DFT results

At the PET-OMat-S (machine-learned potential) level, an In dopant on a Ge site (site 3 of 10) in Ge<sub>10</sub>Si<sub>5</sub>C (Pm) (1 in every 20 substituted) shows a ΔE<sub>sub</sub> of 0.82 eV.

According to PET-OMAD-S (machine-learned potential), Ge substituting for Au in Au (Fm-3m) (1 in 27) has a ΔE<sub>sub</sub> of 0.23 eV.

At the DFT-PBEsol level, a Zr dopant on a Hf site in dihafnium silicide (I4/mcm) (1 in every 16 substituted) shows a ΔE<sub>sub</sub> of -0.06 eV.

At the DFT-PBEsol level, an O dopant on a N site (6-fold site) in strontium mononitride (C2/m) (1 in every 16 substituted) shows a ΔE<sub>sub</sub> of -4.41 eV.